silver(I) tricyanomethanide (space group Ima2) by r2SCAN+rVV10 -> Raman scattering efficiency of the strongest peak in the 1800–2800 cm⁻¹ range 729.3 10⁻⁹ per cm and steradian